Within B3LYP-D4/C-PCM, TS1 (WO2(OH)-OWO2OH + H3PO4, W–O cleavage, WO3 cluster model, aq.) (4 further explicit waters, etchant at 1 mol/L, a path on which the metal first binds the new group; at this point: W-O forms) (remark: the vibrations don't confirm a saddle) is found to have a W–O_LG distance (LG: leaving group) of 1.877 angstrom, an absolute value of the imaginary frequency of 23 1/cm, a forming W–O bond distance of 2.817 angstrom and an angle between the forming bond and the leaving-group bond of 73 degrees.